TaIr in Pnma / HSE12s+SOC / calculated energy gap: 0.00 eV
InY3 in P4/mmm, No. 123 / PBEsol / V/N: 28.6 Å³ per atom
Nb3Se2 in I4/mmm, No. 139 / SCAN+rVV10 / formation energy: -0.69 eV per atom
Zn4RbP3 in R-3m, No. 166 / PBEsol / elastic constant C33: 88.92 GPa / elastic constant C44: 26.14 GPa / isotropic Poisson ratio (VRH): 0.251 / speed of sound (longitudinal, polycrystalline): 4.732 km/s / S-wave velocity of the polycrystalline material: 2.730 km/s / Debye characteristic temperature from elastic data: 332.7 K
ZrClBr2 in Ama2, No. 40 / HSE06+D3(BJ) / V/N: 28.1 Å³ per atom
GaAuYMg in F-43m, No. 216, +2% uniaxial strain along [110], other dimensions held / PBEsol (remark: doubtful) / density of states within about 0.2 eV of the Fermi energy: 0.343 states/eV per atom
Ru5NiPt2 in I4/mmm, No. 139 / PBEsol (remark: without LO-TO splitting) / ω_max(Γ): 221 cm⁻¹
SnY2La in P4/mmm, No. 123 / r2SCAN+D3(BJ)-ATM / density of states within about 0.2 eV of the Fermi energy: 1.205 states/eV per atom
AlAu8 in I4/mmm, No. 139 / HSE03 / calculated energy gap: 0.00 eV
Sn5SSeTe3 in Cm / r2SCAN (remark: without LO-TO splitting) / ω_max(Γ): 208 cm⁻¹
hexagonal La2O3 / HSE06+BSE (remark: doubtful) / lowest direct exciton binding energy: 0.488 eV / n_BSE(589 nm): 2.211 [measured: refractive index 2]
In2CdAu9 in P-3m1, No. 164 / r2SCAN / calculated energy gap: 0.00 eV
Bi2SnIn2 in C2/m, No. 12, +1% biaxial strain in the (100) plane / PBEsol (remark: without LO-TO splitting) / ω_max(Γ): 108 cm⁻¹
Ag2HOCl in P4mm, No. 99 / MS1 (remark: doubtful: it includes the strain energy of another functional's geometry) / formation energy: -0.37 eV per atom
Si3CGe2 in I-4m2, No. 119, -3.6% uniaxial strain along [110] / HSEsol (remark: without LO-TO splitting) / ω_max(Γ): 625 cm⁻¹
SnCu4Te4 in I-42m, No. 121 / r2SCAN+SOC / formation energy: 0.00 eV per atom